First-principles data

With DFT-HSE06, we obtain for tetragonal Fe4Pt (#87) (remark: doubtful: it includes the strain energy of another functional's geometry) a formation energy of -0.3 eV/atom.
Calculations on monoclinic Ge2PdPt7Si4Sn2Zr8 (#8) with DFT-PBEsol yield a formation energy of -1.0 eV/atom.
Calculations on monoclinic BaCd2Cs2O4 (#12) with DFT-HSE06 yield a formation energy of -1.4 eV/atom.
Calculations on cubic AlFeHfPt (#216) with mBEEF (remark: doubtful: it includes the strain energy of another functional's geometry) yield a formation energy of -0.9 eV/atom.
With TPSS, we obtain for Cs2InBr5 (I4mm) (remark: doubtful: it includes the strain energy of another functional's geometry) a formation energy of -1.5 eV/atom.
Calculations on orthorhombic AsCuGa2Se2 (#36) with DFT-HSE06 yield a formation energy of -0.5 eV/atom.
Calculations on ZrHf2Se6 (P-31m) with SevenNet-0+D3(BJ) (machine-learned potential) yield a formation energy of -1.4 eV/atom.
With DFT-PBEsol, we obtain for orthorhombic CMo3NTa (#44) a formation energy of -0.4 eV/atom.
With DFT-r2SCAN, we obtain for orthorhombic CCrMo (#46) a formation energy of 0.3 eV/atom.
Calculations on Cd2Hg8Se3S5Te2 (C2) with PET-OMat-S (machine-learned potential) yield a formation energy of -0.2 eV/atom.
With DFT-HSE06, we obtain for monoclinic LaN2O3Sc3 (#8) a formation energy of -2.7 eV/atom.
Calculations on tetragonal AlCs2F4H (#123) with DFT-PBEsol yield a formation energy of -2.6 eV/atom.
Calculations on tetragonal Ge3O4 (#135) with DFT-PBEsol yield a formation energy of -1.5 eV/atom.
Calculations on UCuGa (P63/mmc) with DFT-HSE06 (remark: doubtful: it includes the strain energy of another functional's geometry) yield a formation energy of -0.3 eV/atom.
Calculations on orthorhombic Ag6Hf3Ti2Zr (#35) with DFT-r2SCAN yield a formation energy of -0.1 eV/atom.
With DFT-r2SCAN, we obtain for trigonal HfMg2Pt3 (#164) a formation energy of -1.0 eV/atom.